DFT results

DD-PBE0 on HSE06 geometries run on monoclinic ZrO2 [P21/c], La on Zr's site, charge +2, spin 3/2, about C1 symmetry, nucleus: Zr with 7 O at 2.01 to 2.35 Å, 7.51 Å from the atom with the most spin (remark: a lower, rearranged state exists; the isotropic part is numerically unsure by about 3 MHz; the isotropic part lacks core polarization) finished: isotropic ⁹¹Zr hyperfine coupling a = 4.54 MHz